formula; space group; system; functional; high-frequency dielectric constant ε∞ in the independent-particle approximation
Hf7O8N4; P1; gap: HSE06, wavelength: 589, thickness: 500; r²SCAN+rVV10 with independent particles and HSE06's gap; 5.27
Cs2LiAlSb2; Ibam; gap: HSE06, wavelength: 589, thickness: 500; r²SCAN+rVV10 with independent particles and HSE06's gap; 7.45
Eu2H3S3Cl; Pm; gap: HSE06, wavelength: 589, thickness: 500; r²SCAN+rVV10 with independent particles and HSE06's gap; 3.90
potassium magnesium antimonide KMgSb; P4/nmm; gap: HSE06, wavelength: 589, thickness: 500; r²SCAN with independent particles and HSE06's gap; 7.17
TeOF2; P41; gap: HSE06, wavelength: 589, thickness: 500; r²SCAN+rVV10 with independent particles and HSE06's gap; 3.31
SrZrSe2S; Pnma; gap: HSE06, wavelength: 589, thickness: 500; r²SCAN+rVV10 with independent particles and HSE06's gap; 7.77
thallium calcium iodide TlCaI3; Cmcm; gap: HSE06, wavelength: 589, thickness: 500; r²SCAN+rVV10 with independent particles and HSE06's gap; 4.57
matlockite-type BiOI; -; gap: own, wavelength: 450, thickness: 500; r²SCAN+rVV10 with independent particles and r²SCAN+rVV10's gap; 7.49
MoTeSe; P-6m2; gap: HSE06, wavelength: 589, thickness: 500; r²SCAN+rVV10 with independent particles and HSE06's gap; 14.83
Ba2BiH; P4/nmm; gap: HSE06, wavelength: 589, thickness: 500; r²SCAN+rVV10 with independent particles and HSE06's gap; 8.97
cesium titanium sulfide Cs2TiS3; Cmcm; gap: HSE06, wavelength: 589, thickness: 500; r²SCAN+rVV10 with independent particles and HSE06's gap; 4.96
calcium silver phosphide CaAgP; Pnma; gap: HSE06, wavelength: 589, thickness: 500; r²SCAN with independent particles and HSE06's gap; 11.02
Ba(NH2)2; C2/m; gap: G0W0, wavelength: 589, thickness: 500; r²SCAN with independent particles and G0W0's gap; 2.66
calcium rhodium niobium oxide Ca2RhNbO6; P21/c; gap: HSE06, wavelength: 589, thickness: 500; r²SCAN with independent particles and HSE06's gap; 6.25
MgIn2SiP4; Pmn21; gap: HSE06, wavelength: 589, thickness: 500; r²SCAN with independent particles and HSE06's gap; 8.22
barium aluminum selenide BaAl2Se4; I422; gap: HSE06, wavelength: 589, thickness: 500; r²SCAN+rVV10 with independent particles and HSE06's gap; 4.94
TiSnSe3; Pnma; gap: HSE06, wavelength: 589, thickness: 500; r²SCAN+rVV10 with independent particles and HSE06's gap; 14.52
FeS2O6F2; C2; gap: HSE06, wavelength: 589, thickness: 500; r²SCAN+U with independent particles and HSE06's gap; 2.43
rubidium silver vanadium sulfide RbAg2VS4; Ama2; gap: HSE06, wavelength: 589, thickness: 500; r²SCAN+rVV10 with independent particles and HSE06's gap; 5.88
calcium cadmium tin sulfide Ca2CdSnS4; Pmm2; gap: HSE06, wavelength: 589, thickness: 500; r²SCAN with independent particles and HSE06's gap; 8.35
scheelite-type NaLaW2O8; I-4; gap: HSE06, wavelength: 589, thickness: 500; r²SCAN with independent particles and HSE06's gap; 3.90
C8H6O4S2; P-1; gap: HSE06, wavelength: 589, thickness: 500; r²SCAN+D4 with independent particles and HSE06's gap; 3.65
thallium chromium fluoride TlCrF3; I4/mcm; gap: HSE06, wavelength: 589, thickness: 500; r²SCAN+U with independent particles and HSE06's gap; 3.47
Tl2HgZnF6; R-3; gap: HSE06, wavelength: 589, thickness: 500; r²SCAN with independent particles and HSE06's gap; 3.33